wurtzite gallium nitride, interstitial hydrogen (H(i)), charge state -1
functional: GGA-PBEsol
shortest H–Ga distance around H (×3): 1.84 Å
spring constant along the H–Ga axis for each of the 3 nearest Ga atoms: 1.2 eV/Å²
shortest H–N distance around H (×3): 2.30 Å
spring constant along the H–N axis for each of the 3 nearest N atoms: 2.6 eV/Å²
H–N distance (4th to 6th nearest N atoms): 2.37 Å
H–N stretching force constant for the 4th to 6th nearest N atoms: 2.9 eV/Å²

zinc-blende GaAs (F-43m), interstitial H, charge -1
functional: HSE06
remark: from a small supercell, whose images affect the defect strongly
nearest-neighbor H–Ga distance: 1.68 Å
bond-stretching force constant k between H and its nearest Ga neighbor: 6.1 eV/Å²
H–Ga distance (2nd to 4th nearest Ga atoms): 2.47 Å
H–Ga stretching force constant for the 2nd to 4th nearest Ga atoms: -0.6 eV/Å²
shortest H–As distance around H (×3): 2.88 Å
spring constant along the H–As axis for each of the 3 nearest As atoms: 0.6 eV/Å²

zinc-blende gallium antimonide, hydrogen substituting for antimony (H(Sb)), relaxed off-site H, interstitial–vacancy-like configuration, defect charge -2
functional: HSE06
remark: from a small supercell, whose images affect the defect strongly
shortest H–Ga distance among the neighbors of H and of its initial site: 1.69 Å
2nd shortest H–Ga distance, counting neighbors of H and of its unrelaxed position: 1.73 Å
hydrogen–antimony separation (2 closest Sb atoms neighbouring H or its initial position): 3.35 Å
H–Ga distance (3rd to 4th nearest Ga among the neighbors of H and of its initial site): 3.45 Å

zinc-blende gallium phosphide, hydrogen substituting for phosphorus (H(P)), uncharged defect, hydrogen relaxed away from the ideal site, effectively an interstitial with an adjacent vacancy
functional: r²SCAN
hydrogen–gallium separation (2 closest Ga atoms neighbouring H or its initial position): 1.84 Å
k_stretch(H–Ga) for the 2 nearest Ga neighbouring H or its starting site: 0.3 eV/Å²
H–Ga distance (3rd to 4th nearest Ga among the neighbors of H and of its initial site): 3.03 Å
stretching constant k(H–Ga) for the 3rd–4th nearest Ga among atoms neighboring H or its starting site: 0.2 eV/Å²